Calculated properties

At the r2SCAN on r2SCAN+rVV10 geometries level, a surface Mo atom (bonded to 10 Mo, and to As of the adsorbate; level with the adsorbate-free surface's top heavy atom; one of 2 alike) beside reacted AsH3 (split into As (on Mo) and 3 × H (on Mo)) on bare Mo(110) (coverage 0.89 per nm²) (remark: other products may be lower) shows a Bader charge of Mo (ground state) of 0.10 e, a Bader charge of Mo (with the core hole, counting its charge) of -0.37 e and a range of the initial-state Mo 3d5/2 shifts over the like atoms (highest less lowest) of 0.11 eV.
At the r2SCAN+rVV10 level, single Mo atom on freestanding monolayer h-BN with one N vacancy (relaxed adsorption geometry, approach from above) shows a Bader charge of Mo of 0.28 e, a Hirshfeld moment of Mo of 2.46 μB, a net spin moment of 3 μB and a shortest Mo-B distance of 2.13 Å.
At the r2SCAN on r2SCAN+rVV10 geometries level, a Mo atom (bonded to 5 C, and to 4 Ru of the surface) of intact adsorbed Mo(C6H6)2 on bare Ru(0001) surface (surface coverage 0.99 nm⁻²) (remark: partly dissociated, with a bond stretched by over 18%; at best metastable, as a reacted form is lower) shows a Bader charge of Mo (ground state) of 0.98 e, a Bader charge of Mo (with the core hole, counting its charge) of 0.56 e and an adsorbate's gain of Bader electrons with the core hole (which overstates the charge transfer) of 1.22.
At the r2SCAN+rVV10 level, one Mo atom on free-standing pristine monolayer MoS2 in the 1H phase, under 4% biaxial tension (at the site where it adsorbs) shows a Bader charge of Mo of 0.93 e, a shortest Mo-S distance of 2.42 Å and a shortest Mo-Mo distance of 2.84 Å.
According to r²SCAN, a Mo atom (bonded to 3 O at 2.05 to 2.25 Å and 7 Mo at 2.60 to 3.19 Å; in the electrode's outer plane) in a stack of (010)-oriented monoclinic HfO2 between (110)-oriented molybdenum electrodes with an additional 5.6 oxygen atoms per square nanometre (remark: one small model of the interface) has a Bader charge of Mo (ground state) of 0.75 e.
At the r2SCAN on r2SCAN+rVV10 geometries level, a Mo atom (bonded to 2 O and 2 Cl, and to 2 O of the surface) of intact adsorbed MoO2Cl2 on hydroxylated (-111) face of monoclinic-phase HfO2 bearing 2.3 terminal and 2.3 bridging OH groups per square nanometer (surface coverage 0.76 nm⁻²) (remark: less sure, as electrons probably drifted into a level that the hole pulls down) shows a Bader charge of Mo (with the core hole, counting its charge) of 2.27 e and an adsorbate's gain of Bader electrons with the core hole (which overstates the charge transfer) of 0.47.